DFT results

Within hybrid DFT (HSE06), Ir(Mg) in geikielite (magnesium titanate) in R3̄, rhombohedral (substituted fraction x = 1/8) (remark: doubtful: it includes the strain energy of another functional's geometry) is found to have a substitution energy of 7.12 eV.
Ge(Si) (site 1 of 2) in CaLaAgSi₃ in Fmmm, orthorhombic (substituted fraction x = 1/12) was studied in DFT (r2SCAN), where its substitution energy equals -0.02 eV.
Hf(Pb) in rocksalt lead selenide in Fm3̄m, cubic (substituted fraction x = 1/16) was studied in hybrid DFT (HSE06) (remark: doubtful: it includes the strain energy of another functional's geometry), where its substitution energy equals -0.20 eV.
Zn(Cd) in CdSnAsSb in Cc, monoclinic (substituted fraction x = 1/8) was studied in DFT (PBEsol), where its substitution energy equals -0.08 eV.
Within DFT (r2SCAN), C(N) (site 5 of 8) in Cr₂TiNbN₄ in P1, triclinic (substituted fraction x = 1/16) (remark: doubtful: it includes the strain energy of another functional's geometry) is found to have a substitution energy of 1.67 eV.
Te(Se) (site 1 of 3) in TaSn₃S₄Se₄ in Pm, monoclinic (substituted fraction x = 1/8) was studied in rVV10, where its substitution energy equals 0.39 eV.
Within DFT (PBEsol), S(O) (site 2 of 3) in AgInSe₂O₈ in C2/m, monoclinic (substituted fraction x = 1/32) is found to have a substitution energy of 1.54 eV.
Within r2SCAN+D3(BJ)-ATM, Al(Ga) (site 3 of 3) in ScCu₄Ga₃O₈ in P2/m, monoclinic (substituted fraction x = 1/6) is found to have a substitution energy of -2.88 eV.
Ti(Mo) in A15 Mo₃Ge (substituted fraction x = 1/24) was studied in DFT (r2SCAN), where its substitution energy equals -1.20 eV.
Within SevenNet-l3i5 (machine-learned potential), Se(S) (site 2 of 2) in Ag₂ZnSnS₃Te in P1, triclinic (substituted fraction x = 1/15) is found to have a substitution energy of 0.06 eV.
Au substituting for Ni in Ru3Ni in P-6m2 (1 in 9) was studied in r2SCAN+rVV10, where its substitution energy equals 0.47 eV.
Within DFT (r2SCAN), Sr(Ti) in Heusler TiCo₂Al in Fm3̄m, cubic (substituted fraction x = 1/8) is found to have a substitution energy of 5.53 eV.
Bi(Se) (site 3 of 4) in Hf₃TiSe₄Te₄ in P3m1, trigonal (substituted fraction x = 1/12) was studied in PET-OMat-S (machine-learned potential) (remark: doubtful: it includes the strain energy of another functional's geometry), where its substitution energy equals 2.67 eV.
Within PET-MAD-S 1.6 (machine-learned potential), Pd(Rh) in Nb₅Ir₄Rh in P4/mmm, tetragonal (substituted fraction x = 1/4) is found to have a substitution energy of 0.26 eV.
Zr(La) in LaScGeO₅ in C2/c, monoclinic (substituted fraction x = 1/4) was studied in DFT (PBEsol), where its substitution energy equals 2.95 eV.
N substituting for O (site 3 of 4) in Mg3Zn4O7 in C2 (1 in 14) was studied in SevenNet-l3i5 (machine-learned potential), where its substitution energy equals 4.88 eV.
Within DFT (PBEsol), Sn substituting for Po in TiPo in P63/mmc (1 in 18) (remark: doubtful: it relaxed to a cell whose proportions differ from the given one's by over 8%) is found to have a substitution energy of -0.02 eV.
Within DFT (r2SCAN), Ca(Sr) (next to 12 Rh and 6 Zn) in Sr₂Rh₅Zn₅ in Pmmm, orthorhombic (substituted fraction x = 1/4) is found to have a substitution energy of -0.06 eV.
Within r2SCAN+D3(BJ), Sb(S) in TaSnS₂Se₂ in P3̄m1, trigonal (substituted fraction x = 1/8) is found to have a substitution energy of 2.31 eV.
Vanadium incorporated on the silver sublattice in L12 Pt₃Ag in Pm3̄m, cubic (substituted fraction x = 1/8) was studied in SevenNet-0 (machine-learned potential), where its substitution energy equals -2.44 eV.
F(B) in La₃Rh₉B₂Sb in P3̄m1, trigonal (substituted fraction x = 1/4) was studied in hybrid DFT (HSE06) (remark: doubtful: it includes the strain energy of another functional's geometry), where its substitution energy equals 1.39 eV.
Within DFT (PBEsol), Cd(Zn) in Ba₃Mg₂Zn in P4/mmm, tetragonal (substituted fraction x = 1/4) is found to have a substitution energy of -0.35 eV.
Within DFT (r2SCAN), As(Si) in Ti₅GeSi₂ in Fmmm, orthorhombic (substituted fraction x = 1/8) is found to have a substitution energy of -0.53 eV.
Within DFT (r2SCAN), Pb(Ga) (site 1 of 4) in Ga₆P₅Sb in Cm, monoclinic (substituted fraction x = 1/18) is found to have a substitution energy of 1.74 eV.
Cd(Cu) in Rb₂Cu₂TiS₄ in P4₂/mcm, tetragonal (substituted fraction x = 1/8) was studied in MACE-MPA-0 (machine-learned potential), where its substitution energy equals 0.43 eV.
Within vdW-DF-cx, Li(Au) (5-fold site) in Ba₂Au₃CuAs₄ in C222, orthorhombic (substituted fraction x = 1/9) (remark: doubtful: it includes the strain energy of another functional's geometry) is found to have a substitution energy of -0.69 eV.
Within DFT (PBEsol), Zn substituting for Mn in AlB2-type MnB2 in P6/mmm (1 in 8) is found to have a substitution energy of 3.18 eV.
Bi(Sn) in a sheet of ZrSnS₄ (substituted fraction x = 1/6) was studied in DFT (PBEsol), where its substitution energy equals 0.89 eV.
Cd(Ga) (site 6 of 8) in Ga₄P₃As in R3m, rhombohedral (substituted fraction x = 1/24) was studied in r2SCAN+rVV10, where its substitution energy equals 1.59 eV.
Te(S) (site 2 of 3) in enargite Cu₃AsS₄ (substituted fraction x = 1/16) was studied in PET-OMAD-S (machine-learned potential), where its substitution energy equals 0.86 eV.
Pb(Ti) in titanium dioxide-II (substituted fraction x = 1/8) was studied in mBEEF (remark: doubtful: it includes the strain energy of another functional's geometry), where its substitution energy equals 7.57 eV.
Sb(Bi) in Bi₆TeO₁₂ in R3̄, rhombohedral (substituted fraction x = 1/12) was studied in mBEEF (remark: doubtful: it includes the strain energy of another functional's geometry), where its substitution energy equals -0.25 eV.